Compound  Space group  System  Functional  Remark  Result
In₃Ag  Pm3̄m  tin atom occupying an indium lattice site (10-fold site), 1 in 18  r²SCAN  -  a-axis lattice constant 6.732 Å; average of the 10 shortest interatomic distances from the doping site 3.199 Å; change in average atomic volume 0.394 %
Mo₃TaS₇Se  P3m1  arsenic atom occupying a selenium lattice site, 1 in 4  r²SCAN+D3(BJ)+SOC  doubtful: it includes the strain energy of another functional's geometry  substitution energy 1.60 eV
InGa6As5Sb2  Imm2  neutral As vacancy (site 5 of 5), 28-atom cell, from the pure elements  LDA  doubtful: it includes the strain energy of another functional's geometry  formation energy E_f 2.99 eV
Sr4Mg2BiP3  Cm  -  DD-r²SCANH  -  calculated energy band gap 1.48 eV
ZrHf₂S₄Te₂  C2/m  two-dimensional crystal, 1 layer  r²SCAN+SOC  -  valence band maximum below the vacuum level 5.14 eV
Al₆GaBN₈  P4̄m2  magnesium atom occupying an aluminum lattice site (site 2 of 2), 1 in 12  r²SCAN  -  a-axis lattice constant 6.137 Å; unit-cell parameter c 4.268 Å; average of the 4 shortest interatomic distances from the doping site 2.032 Å; change in average atomic volume 1.326 %
Sn₂CaO₃  Pnma  two-dimensional crystal, 1 layer  TPSS  doubtful: it includes the strain energy of another functional's geometry  heat of formation -1.92 eV atom⁻¹
Al₂PdPt₂MnTi₂  P4̄m2  neutral vacant platinum site (next to 4 Al, 4 Pd and 4 Ti), 32-atom cell  GAM  -  density of states N(E) averaged over approximately EF ± 0.4 eV 0.553 states/eV per atom
α-vanadium pentoxide  -  arsenic atom occupying a vanadium lattice site, 25% As  r²SCAN  -  a-axis lattice constant 3.551 Å; lattice parameter b 11.17 Å; unit-cell parameter c 4.543 Å; average of the 5 shortest interatomic distances from the doping site 1.804 Å; change in average atomic volume 1.060 %
WMo2Cr  F-43m  Cu substituting for Cr, 1 in 8  r²SCAN  -  a-axis lattice constant 6.179 Å; average of the 8 shortest interatomic distances from the doping site 2.718 Å; change in average atomic volume -0.132 %
AlGa₂Fe₆  C2/m  neutral aluminum antisite on the iron site (next to 1 Al, 9 Fe and 4 Ga), 27-atom cell  r²SCAN  -  density of states N(E) averaged over approximately EF ± 0.4 eV 0.410 states/eV per atom; spin polarization near the Fermi level -35.94 %; total spin moment ms of the cell 42 Bohr magnetons; maximum spin magnetic moment on a single atom 2.737 Bohr magnetons
NbBi₃O₇  C222₁  -  HISS  -  calculated widest band gap in the vicinity of the Fermi level 3.538 eV; calculated E_gap (HOMO-LUMO) 3.538 eV